DFT results

RbPd4S2 [Cmmm] was studied in r²SCAN+rVV10, where its ΔEf equals -0.51 eV/atom.
Within r2SCAN, hexagonal Ti₄InN₃ [P6₃/mmc] is found to have a ΔEf of -1.59 eV/atom.